## SnCdF₄ (R3̄m, #166)
PBE results
static εr: 45.4

## AlInO3 (P63/mmc), on the lattice of ScInO3
LDA results
static εr: 15.5

## K₂MgH₄ (I4/mmm, #139), under biaxial strain of +1.2% in the (001) plane
PBEsol results
static εr: 8.1

## anatase-type ZrO2 (I41/amd), +1% uniaxial strain along [001], other dimensions held
PBEsol results
static εr: 15.8
experiment: unstrained ZrO2 (phase not stated): static permittivity 25